Computed values

Mn3RuTi2 in P63/mmc, hexagonal by DFT-r2SCAN -> net magnetization 0.00 μB per atom
Cu2F9PdTl3 in P-3m1, trigonal by DFT-r2SCAN -> net magnetization 0.00 μB per atom
BaF7FeZn in P21/c, monoclinic by r²SCAN+U -> net magnetization 0.00 μB per atom
AgCl6PuSn in P-31c, trigonal by r²SCAN+U -> net magnetization 0.56 μB per atom
MnSeTe in F-43m, cubic by DFT-r2SCAN -> net magnetization 0.00 μB per atom
Mn3Rh2Se8 in C2/m, monoclinic by DFT-r2SCAN -> net magnetization 0.00 μB per atom
AlCrTa6 in Pm-3, cubic by DFT-r2SCAN -> net magnetization 0.17 μB per atom
LiSe4V2 in C2/m, monoclinic by DFT-r2SCAN -> net magnetization 0.43 μB per atom